| crystal | case | functional | electronic energy of the S = 3 state relative to the S = 2 state [eV] |
|---|---|---|---|
| gaseous Mn(OH)(acac)⁻ | quintet, anion of: (acetylacetonato)(hydroxo)manganese | r²SCAN-D4//ωB97X-D3(BJ) | 0.28 |